First-principles data

According to MACE-MPA-0 (machine-learned potential), the (10-11) facet of CeAl2Ge2 in P-3m1 (film 9.7 angstroms in thickness) has a surface energy per unit area of 0.72 J m-2.

At the DFT (r2SCAN) level, the (100) facet of ordered Sc0.2In0.8N in I4/m (film 10.9 angstroms in thickness) shows a surface energy per unit area of 1.32 J m-2.

According to HISS, the (100) facet of SrCa2Cu9 in C2/m (film 8.4 angstroms in thickness) (remark: doubtful: it includes the strain energy of another functional's geometry) has a surface energy per unit area of 0.80 J m-2.

At the PBEsol+D3 level, the (100) facet of ordered Mg0.4Hg0.2Zn0.4Se in I-4m2 (film 6.2 angstroms in thickness) (remark: doubtful: it includes the strain energy of another functional's geometry) shows a surface energy per unit area of 0.67 J m-2.

At the DFT (r2SCAN) level, the (100) facet of ordered Hf0.5Ti0.5Ni in P21/m (film 4.7 angstroms in thickness) shows a surface energy per unit area of 1.83 J m-2.

According to r2SCAN+rVV10, the (110) facet of Sc5MnCu4 in P4/mmm (film 4.5 angstroms in thickness) has a surface energy per unit area of 1.42 J m-2.

At the PET-OMAD-S (machine-learned potential) level, the (10-10) facet of ZrTi5 in P-62m (film 8.9 angstroms in thickness) shows a surface energy per unit area of 2.06 J m-2.

At the BEEF-vdW level, the (11-20) surface of HfTi3Bi2P2 in P3m1 (3.7 Å film) (remark: doubtful: it includes the strain energy of another functional's geometry) shows a surface energy per unit area of 1.00 J m-2.

At the hybrid DFT (HSE06) level, the (11-20) facet of HgSbAs in P3m1 (film 15.8 angstroms in thickness) (remark: doubtful: it includes the strain energy of another functional's geometry) shows a surface energy per unit area of 0.12 J m-2.

According to DFT (r2SCAN), the (001) facet of SrGa2Al in Pnma (film 11.4 angstroms in thickness) has a surface energy per unit area of 0.86 J m-2.

According to DFT (PBEsol), the (010) facet of MgCdZnTe3 in Imm2 (film 4.5 angstroms in thickness) has a surface energy per unit area of 0.27 J m-2.

According to r2SCAN+rVV10, the (010) facet of Sc3AsTe in P21/m (film 3.9 angstroms in thickness) has a surface energy per unit area of 1.18 J m-2.

According to DFT (r2SCAN), the (10-11) facet of mu-Ta6Co7 (film 4.1 angstroms in thickness) has a surface energy per unit area of 3.18 J m-2.

At the PET-OMat-S (machine-learned potential) level, the (010) facet of Ge2Si5C in Cm (film 9.2 angstroms in thickness) shows a surface energy per unit area of 0.89 J m-2.

According to r2SCAN+SOC, the (100) surface of Ba8La in I4/mmm (6.3 Å film) (remark: doubtful: it includes the strain energy of another functional's geometry) has a surface energy per unit area of 0.40 J m-2.

At the rev-vdW-DF2 level, the (001) facet of Au4Cu4Ge in I4/mmm (film 3.8 angstroms in thickness) (remark: doubtful: it includes the strain energy of another functional's geometry) shows a surface energy per unit area of 1.30 J m-2.

According to r2SCAN+SOC, the (10-10) facet of Mg3RhAl3Si2 in P-62m (film 17.4 angstroms in thickness) (remark: doubtful: it includes the strain energy of another functional's geometry) has a surface energy per unit area of 1.01 J m-2.

According to r2SCAN+SOC, the (010) facet of KSnH in P21/m (film 6.9 angstroms in thickness) (remark: doubtful: it includes the strain energy of another functional's geometry) has a surface energy per unit area of 0.31 J m-2.

According to PET-OMat-S (machine-learned potential), the (001) surface of K2OsBr6 in C2/m (17.8 Å film) has a surface energy per unit area of 0.04 J m-2.

At the WC level, the (110) facet of CaMgLa2 in P4/mmm (film 8.5 angstroms in thickness) (remark: doubtful: it includes the strain energy of another functional's geometry) shows a surface energy per unit area of 0.88 J m-2.

According to r2SCAN+SOC, the (010) facet of Sc3GeTe2 in C2/c (film 18.1 angstroms in thickness) (remark: doubtful: it includes the strain energy of another functional's geometry) has a surface energy per unit area of 1.37 J m-2.

According to DFT (PBEsol), the (11-20) facet of Sc3S2 in R-3m (film 3.6 angstroms in thickness) has a surface energy per unit area of 1.28 J m-2.

According to DFT (LDA), the (11-20) facet of ordered Mg0.25Zn0.75Te in P3m1 (film 10.8 angstroms in thickness) (remark: doubtful: it includes the strain energy of another functional's geometry) has a surface energy per unit area of 0.38 J m-2.

According to rev-vdW-DF2, the (001) facet of NaCl-type ThC (film 13.2 angstroms in thickness) (remark: doubtful: it includes the strain energy of another functional's geometry) has a surface energy per unit area of 1.15 J m-2.

At the MACE-MPA-0 (machine-learned potential) level, the (100) facet of MgHfZn in P4/nmm (film 8.0 angstroms in thickness) shows a surface energy per unit area of 1.24 J m-2.

At the DFT (PBEsol) level, the (11-20) facet of LaRhGa in P63/mmc (film 4.4 angstroms in thickness) shows a surface energy per unit area of 1.13 J m-2.

According to MACE-MPA-0 (machine-learned potential), the (100) surface of Gd2B3C2 in Cmmm (8.5 Å film) has a surface energy per unit area of 1.51 J m-2.

According to hybrid DFT (HSE06), the (101) facet of RhPdBi4 in P4/mmm (film 11.6 angstroms in thickness) (remark: doubtful: it includes the strain energy of another functional's geometry) has a surface energy per unit area of 0.57 J m-2.

At the r2SCAN+SOC level, the (010) facet of ordered In0.25Al0.75As0.25Sb0.75 in Cm (film 10.8 angstroms in thickness) (remark: doubtful: it includes the strain energy of another functional's geometry) shows a surface energy per unit area of 0.56 J m-2.

At the DFT (PBEsol) level, the (10-10) surface of FeCoSi in P-62m (10.1 Å film) shows a surface energy per unit area of 2.83 J m-2.

At the HSE12s level, the (110) facet of wolframite-type ScNbO4 (film 11.0 angstroms in thickness) (remark: doubtful: it includes the strain energy of another functional's geometry) shows a surface energy per unit area of 1.54 J m-2.

At the DFT (PBEsol) level, the (100) facet of Sc4CS3 in I4/mmm (film 7.6 angstroms in thickness) shows a surface energy per unit area of 0.69 J m-2.